r²SCAN predicts that Ca2CuAl3 (P6_3/mmc) has an ω_p of 3.56 eV, a Fermi-surface rms average of v_F of 5.34 ×10⁵ m/s, an electrical resistivity times electron MFP of 22.1 ×10⁻¹⁶ Ω m², an ω_p,min of 2.97 eV, a ħω_p (max) of 3.81 eV and a product of resistivity and electron mean free path along the most favourable axis of 20.5 ×10⁻¹⁶ Ω m².